First-principles data

am-InGaZnO4, O atom (bonded to 1 In, 1 Ga and 2 Zn; 2.80 Å from the defect) at an O vacancy holding one H (charge -1; as H on metal; the missing O was bonded to 2 In and 1 Zn; nearest metals In at 2.0 Å, In at 2.1 Å, Zn at 2.4 Å, Ga at 2.8 Å and Ga at 2.9 Å) by r2SCAN meta-GGA (remark: not checked against measurements; a learned potential made the glass; metals trap two of the electrons, and in HSE06 such forms are almost never as stable as charge +1; without the cell's charged background, about 0.2 eV higher per unit of positive charge; with the core hole its sign may differ) -> initial-state ΔBE(O 1s) vs. the O mean in the defect-free film -0.03 eV, O 1s binding energy shift in the initial-state approximation, relative to the same atom without the defect 0.02 eV
amorphous In-Ga-Zn oxide (In:Ga:Zn = 4:2:3), O atom (bonded to 3 In and 1 Zn; 3.19 Å from the defect) at interstitial H (charge -1; as H on metal; nearest metals Zn at 1.7 Å, Zn at 1.8 Å, In at 2.4 Å, In at 3.2 Å and Ga at 3.2 Å) by r2SCAN meta-GGA (remark: not checked against measurements; a learned potential made the glass; usually not the lowest form at this charge; includes a lasting rearrangement of the glass; without the cell's charged background, about 0.2 eV higher per unit of positive charge; with the core hole its sign may differ) -> initial-state ΔBE(O 1s) vs. the O mean in the defect-free film 0.27 eV, O 1s binding energy shift in the initial-state approximation, relative to the same atom without the defect 0.07 eV